Crystal	System	Functional	Remark	Result
platinum–InAlAs<sub>2</sub>(001) interface	-	r2SCAN meta-GGA	-	interface energy -1.51 J/m²
4H-SiC with an a-Hf<sub>0.9</sub>Dy<sub>0.1</sub>O<sub>1.95</sub> overlayer	-	r2SCAN meta-GGA	a learned potential made the glass	insulator density 8.918 g/cm³; insulator's optical permittivity 4.098
ruthenium(10-10)–single-layer MoSSe (Se side down) interface	-	r²SCAN+rVV10	-	unrelaxed work of separation 1.460 J/m²; spacing 2.29 Å; work function of the contact 4.846 eV; change of vacuum level on adding the sheet 0.404 eV
cubic titanium nitride (100)/cubic cadmium selenide (100) interface	-	r²SCAN+rVV10 with HSE06 band edges	this method failed a lab check: a barrier's change between two metals on one substrate	electron barrier -0.36 eV; hole barrier 1.75 eV
Fm-3m HfN(100) on I4mm BaSrTi2O6(100) [perovskite (110)]	-	r²SCAN+rVV10	-	shortest distance across 1.98 Å; interface dipole -1.53 eV
CuZn(110) bonded to tungsten disilicide (101)	-	r²SCAN+rVV10	-	work of separation 2.88 J/m²; work of adhesion (at most twice the metal's surface energy) 2.88 J/m²; contact angle 38 degrees; spacing 1.82 Å
TiSi(010)/Si(110) interface with interstitial F	1.59×10¹⁴ per cm²	r2SCAN meta-GGA	another sort of site lies lower; an idealized interface; this method failed its lab check	shift of the electron barrier (doped less clean) 0.07 eV
Pbam Ca2SnO4(010) on Pm-3m SrZrO3(110)	-	r²SCAN+rVV10 with HSE06 band edges	-	valence offset (film less substrate) -0.28 eV; conduction offset (film less substrate) -0.65 eV